First-principles data

LAK on r2SCAN geometries run on amorphous InGaZnO4 (a-InGaZnO4), O atom (bonded to 1 In and 2 Ga; 2.47 Å from the defect) at an O vacancy holding two H (charge 0; as two H on metals; the missing O was bonded to 2 Ga and 1 Zn; nearest metals Ga at 1.7 Å, Ga at 1.9 Å, Zn at 2.0 Å, Zn at 3.8 Å and In at 3.9 Å) (remark: such values missed their lab check; a learned potential made the glass) finished: ¹⁷O quadrupole coupling C_Q (eQV_zz/h) = 6.49 MHz